PBEsol run on hexagonal AgCuAl2 (P-6m2, #187), -0.5% biaxial strain in the (0001) plane finished: density of states within about 0.2 eV of the Fermi energy = 0.244 states/eV per atom, E_strained − E_unstrained = 0.475 meV per atom, mean in-plane stress σ∥ (positive = tensile) = -1.127 GPa
PW91 run on L21 AuCuZn2 finished: density of states within about 0.2 eV of the Fermi energy = 0.247 states/eV per atom, avg. Fermi velocity vF = 13.60 10⁵ m/s
r2SCAN run on Ga2S3 (R-3c), on the lattice of In2S3 (remark: doubtful) finished: density of states within about 0.2 eV of the Fermi energy = 0.021 states/eV per atom
PBEsol run on TiNbMo4 (P2/m), at 6 GPa finished: density of states within about 0.2 eV of the Fermi energy = 0.724 states/eV per atom